Simulation summary

[DFT (r2SCAN)] TlB2F7 [Pa-3]: ΔE_f = -2.88 eV per atom
[DFT (r2SCAN)] RbBi2F7 [Cmmm]: ΔE_f = -2.68 eV per atom